First-principles data

compound	space group	case	method	magnetic moment per atom [Bohr magnetons per atom]
Na2MoBr6	R-3	-4.5% uniaxial strain along [11-20], other dimensions held	HSE06	0.22
L12 CrPd3	Pm-3m	-1.5% uniaxial strain along [001]	LDA	0.00